At the r²SCAN level, an O atom (bonded to 2 In and 1 Ga; 3.03 Å from the defect) at an O vacancy holding two H (charge +2; as one H on metal and a hydroxyl; the missing O was bonded to 2 In, 1 Ga and 1 Zn; nearest metals Ga at 1.7 Å, Zn at 2.0 Å, In at 2.6 Å, In at 2.9 Å and Ga at 3.1 Å) in low-density amorphous structure of InGaZnO$_{4}$ at 5.53 grams per cubic centimetre (remark: not checked against measurements; a learned potential made the glass; without the cell's charged background, about 0.2 eV higher per unit of positive charge; with the core hole its sign may differ) shows an initial-state O 1s binding-energy shift (relative to its element's mean in the defect-free film) of 0.18 eV and an initial-state O 1s binding-energy shift (relative to the same atom without the defect) of 0.28 eV.